First-principles data

PH3 on β-Si3N4(0001) terminated by 6.0 Si-H plus 6.0 NH per nm², molecular adsorption, coverage 0.67 nm⁻² | RPBE-D3//r2SCAN+rVV10 (remark: not checked against measurements) | adsorption energy (negative if bound) -0.28 eV